Simulation summary

| formula | symmetry | case | method | remark | result |
|---|---|---|---|---|---|
| C6H6In2F2S4 | P-1, triclinic | at 1 GPa | r2SCAN+D3(BJ)-ATM+SOC | - | mean electron mass 0.67 m_e |
| Y3Fe2B2N3 | I4/mmm | no spin | MS1 | - | theoretical band gap 0.00 eV |
| ScP | Fm-3m, cubic | on the lattice of GaP | MACE-MPA-0 (machine-learned potential) | - | longitudinal speed of sound in a polycrystal 8.712 km/s; transverse speed of sound in a polycrystal 5.132 km/s; elastic Debye temperature 660.8 K |
| Cu4O3 | I41/amd, tetragonal | -0.8% biaxial strain in the (110) plane | DFT (PBEsol) | doubtful | energy relative to the unstrained cell 0.459 meV/atom; mean in-plane stress, positive in tension -0.782 GPa |
| NaInBi | P1, triclinic | - | optB88-vdW | doubtful: it includes the strain energy of another functional's geometry | energy of formation -0.20 eV/atom |
| C6H6Se6 | P21/c, monoclinic | - | rVV10 | doubtful | mean electron mass 2.24 m_e |
| Sr2Cr3As2O2 | I4/mmm | no spin | r2SCAN meta-GGA | - | density of states within about 0.4 eV of the Fermi level 0.916 states/eV per atom |
| Zr2Sn2S7Se | Cm, monoclinic | - | r2SCAN meta-GGA | - | theoretical smallest direct gap 0.605 eV |
| CuFeBi | P4/nmm, tetragonal | -0.8% uniaxial strain along [001] | DFT (PBEsol) | - | lattice constant a 3.935 Å; lattice constant c 6.483 Å; density 10.86 g/cm³; mean distance to the nearest neighbour 2.622 Å; shortest distance from Cu to its first shell of neighbours 2.524 Å; longest distance from Cu to its first shell of neighbours 2.883 Å |
| LaNiO2 | P4/mmm, tetragonal | - | WC | - | density of states within about 0.2 eV of the Fermi level 0.321 states/eV per atom; mean Fermi velocity 4.683 10⁵ m/s; spin polarisation near the Fermi level -8.73 %; largest spin moment on one atom 0.102 μB |
| CaNi3CuB | P6/mmm | - | SevenNet-0 (machine-learned potential) | - | volume 13.0 Å³/atom |
| Ni2AuCuSn4 | P-3m1, trigonal | - | r2SCAN meta-GGA | - | energy of formation -0.15 eV/atom |